{"formula": "intermetallic TiTaMoCo", "sg": "F-43m, No. 216", "xc": "PBEsol", "C44 [GPa]": 84.15, "Poisson's ratio (Voigt–Reuss–Hill average)": 0.300, "longitudinal sound velocity vl (polycrystalline) [km/s]": 5.655, "aggregate shear-wave velocity VS [km/s]": 3.021, "Debye temperature from elastic constants [K]": 412.1}
{"formula": "CsUF₆ (cesium uranium fluoride)", "sg": "R-3, No. 148", "xc": "SOGGA", "C44 [GPa]": 3.15, "largest on-site spin moment [μB]": 1.069, "Poisson's ratio (Voigt–Reuss–Hill average)": 0.258, "longitudinal sound velocity vl (polycrystalline) [km/s]": 1.916, "aggregate shear-wave velocity VS [km/s]": 1.094, "Debye temperature from elastic constants [K]": 134.7}
{"formula": "intermetallic UIn", "sg": "P4/mmm, No. 123", "xc": "PET-OMat-S (machine-learned potential)", "C44 [GPa]": 68.05, "Poisson's ratio (Voigt–Reuss–Hill average)": 0.197, "longitudinal sound velocity vl (polycrystalline) [km/s]": 3.134, "aggregate shear-wave velocity VS [km/s]": 1.925, "Debye temperature from elastic constants [K]": 222.2}
{"formula": "intermetallic Nb₃Ta₂Mo₂", "sg": "R-3m, No. 166", "xc": "PET-OMAD-S (machine-learned potential)", "C44 [GPa]": 59.07, "Poisson's ratio (Voigt–Reuss–Hill average)": 0.380, "longitudinal sound velocity vl (polycrystalline) [km/s]": 4.595, "aggregate shear-wave velocity VS [km/s]": 2.023, "Debye temperature from elastic constants [K]": 265.2}
{"formula": "ZrTiPd₂Si₂ (zirconium titanium palladium silicide)", "sg": "P-4m2, No. 115", "xc": "SevenNet-l3i5 (machine-learned potential)", "C44 [GPa]": 40.89, "Poisson's ratio (Voigt–Reuss–Hill average)": 0.379, "longitudinal sound velocity vl (polycrystalline) [km/s]": 5.441, "aggregate shear-wave velocity VS [km/s]": 2.399, "Debye temperature from elastic constants [K]": 307.4}
{"formula": "intermetallic SrAlBi₂", "sg": "P4/mmm, No. 123", "xc": "PET-OMAD-S (machine-learned potential)", "C44 [GPa]": 23.67, "Poisson's ratio (Voigt–Reuss–Hill average)": 0.306, "longitudinal sound velocity vl (polycrystalline) [km/s]": 2.992, "aggregate shear-wave velocity VS [km/s]": 1.581, "Debye temperature from elastic constants [K]": 172.8}
{"formula": "intermetallic TaW₇", "sg": "P4/mmm, No. 123", "xc": "GFN1-xTB (tight binding)", "C44 [GPa]": 200.9, "Poisson's ratio (Voigt–Reuss–Hill average)": 0.293, "longitudinal sound velocity vl (polycrystalline) [km/s]": 5.372, "aggregate shear-wave velocity VS [km/s]": 2.906, "Debye temperature from elastic constants [K]": 378.5}
{"formula": "intermetallic Mn₄Co₃Fe", "sg": "P4/mmm, No. 123", "xc": "PBEsol", "C44 [GPa]": 155.1, "Poisson's ratio (Voigt–Reuss–Hill average)": 0.293, "longitudinal sound velocity vl (polycrystalline) [km/s]": 6.626, "aggregate shear-wave velocity VS [km/s]": 3.586, "Debye temperature from elastic constants [K]": 536.0}
{"formula": "Hf₂ScN (hafnium scandium nitride)", "sg": "P6₃/mmc, No. 194", "xc": "MACE-MPA-0 (machine-learned potential)", "C44 [GPa]": 49.88, "Poisson's ratio (Voigt–Reuss–Hill average)": 0.255, "longitudinal sound velocity vl (polycrystalline) [km/s]": 4.637, "aggregate shear-wave velocity VS [km/s]": 2.659, "Debye temperature from elastic constants [K]": 339.4}
{"formula": "K₂UF₆ (potassium uranium fluoride)", "sg": "P-62m, No. 189", "xc": "PET-OMat-S (machine-learned potential)", "C44 [GPa]": 13.20, "Poisson's ratio (Voigt–Reuss–Hill average)": 0.322, "longitudinal sound velocity vl (polycrystalline) [km/s]": 3.744, "aggregate shear-wave velocity VS [km/s]": 1.917, "Debye temperature from elastic constants [K]": 253.4}
{"formula": "intermetallic Ir₂Cu₅", "sg": "R-3m, No. 166", "xc": "PET-OMat-S (machine-learned potential)", "C44 [GPa]": 62.27, "Poisson's ratio (Voigt–Reuss–Hill average)": 0.310, "longitudinal sound velocity vl (polycrystalline) [km/s]": 4.725, "aggregate shear-wave velocity VS [km/s]": 2.480, "Debye temperature from elastic constants [K]": 352.1}
{"formula": "NaSbSe2", "sg": "R-3m", "xc": "PET-OMat-S (machine-learned potential)", "C44 [GPa]": 19.13, "Poisson's ratio (Voigt–Reuss–Hill average)": 0.264, "longitudinal sound velocity vl (polycrystalline) [km/s]": 3.635, "aggregate shear-wave velocity VS [km/s]": 2.058, "Debye temperature from elastic constants [K]": 228.7}
{"formula": "FeCu9Zn2", "sg": "P4/mmm", "xc": "PET-OMat-S (machine-learned potential)", "C44 [GPa]": 71.25, "Poisson's ratio (Voigt–Reuss–Hill average)": 0.355, "longitudinal sound velocity vl (polycrystalline) [km/s]": 4.667, "aggregate shear-wave velocity VS [km/s]": 2.211, "Debye temperature from elastic constants [K]": 321.8}
{"formula": "Ca₂Rh₃P (calcium rhodium phosphide)", "sg": "R-3m, No. 166", "xc": "PET-OMat-S (machine-learned potential)", "C44 [GPa]": 28.34, "Poisson's ratio (Voigt–Reuss–Hill average)": 0.336, "longitudinal sound velocity vl (polycrystalline) [km/s]": 5.103, "aggregate shear-wave velocity VS [km/s]": 2.538, "Debye temperature from elastic constants [K]": 329.2}
{"formula": "intermetallic LiNbPt₂", "sg": "P4/mmm, No. 123", "xc": "MACE-MPA-0 (machine-learned potential)", "C44 [GPa]": 88.18, "Poisson's ratio (Voigt–Reuss–Hill average)": 0.273, "longitudinal sound velocity vl (polycrystalline) [km/s]": 4.042, "aggregate shear-wave velocity VS [km/s]": 2.260, "Debye temperature from elastic constants [K]": 304.8}
{"formula": "Li₂CaGeSe₄", "sg": "I-42m, No. 121", "xc": "PET-OMat-S (machine-learned potential)", "C44 [GPa]": 16.85, "Poisson's ratio (Voigt–Reuss–Hill average)": 0.316, "longitudinal sound velocity vl (polycrystalline) [km/s]": 3.735, "aggregate shear-wave velocity VS [km/s]": 1.938, "Debye temperature from elastic constants [K]": 225.4}